Formula, Space group, System, Method, Computed band gap [eV], measured
Hg2SeTe, R3m, biaxially strained by +1.5% in the (11-20) plane, r²SCAN+D4+SOC, 0.0, -
TiMoAu, P4/nmm, on the lattice of TiNbAu, r2SCAN, 0.0, -
Zn4SeTe3, P4/mmm, -, HISS, 0.0, -
AlGaIn3Sb5, R3m, -, r²SCAN+D4, 0.0, -
YScCu2Te4, P2/m, -, GW (G0W0 from r²SCAN), 0.9, -
gallium(III) phosphide, P4_2/mnm, -, TASK, 2.0, "GaP (phase not stated): band gap 2.26 eV (indirect, approximate)"
potassium hexachlorotitanate(IV), P-3m1, -, r2SCAN, 2.4, -
BiZnCsF6, P312, biaxially strained by -0.5% in the (10-10) plane, r²SCANh, 5.8, -
MgCN2, C2/m, -, r2SCAN, 4.2, -
SnRbCsBrCl3I2, C2, -, DSH, 4.0, -
TaSnZrSe4Te2, Cm, -, HSE06, 0.0, -
VReB2, Amm2, -, HSE06, 0.0, -
TaZrLaO6, P4_2nm, -, HSE06, 4.7, -
AlSc2F9, P-3m1, "-2.4% equibiaxial strain in (0001), other strain components zero", LDA, 6.8, -
Zn2CdMgS4, I-42m, -1.5% axial strain in the [110] direction, DD-PBE0, 3.5, -
CaAg4P2, R-3m, -, HSE06, 0.0, -
2H-copper(I) aluminate, -, biaxially strained by -0.8% in the (10-10) plane, PBEsol, 2.0, -
MnZnSe2, P-4m2, -, HSE06, 2.6, -
SnGe5C2, R3m, "+1.5% biaxial strain in the (0001) plane, other dimensions held", HSE06, 0.0, -
HgCdZn2S3Se, Pm, -, HSE06, 1.5, -
AlGaAs2, Pmc2_1, -, BLYP, 1.0, -
Ga2MgSiN4, I-42m, -, TASK, 4.1, -
CdZn2Pt6Rh3, C2/m, -, HSE06, 0.0, -
Hf5BN4, I4/m, -, HSE06, 0.0, -
Mg2ZnO3, I4/mmm, +1.2% uniaxial strain along [110], GW (G0W0 from r²SCAN), 4.8, -
Ca3Mn2O5, Immm, -, PBEsol, 0.0, -
FePTe, P2_1/c, -, HSEsol, 1.9, -
Po3Se2S4, P1, -, optB86b-vdW, 0.8, -
InGa3AsSb3, P3m1, -, HSE12, 0.0, -
Zr2Au3, P4/nmm, -, HSE06, 0.0, -
Zn2HgCdS4, I-42m, using the MgHgZn2S4 cell parameters, DD-r²SCANH, 2.5, -
FeMnB2, Amm2, biaxially strained by +3% in the (001) plane, HSE06, 0.0, -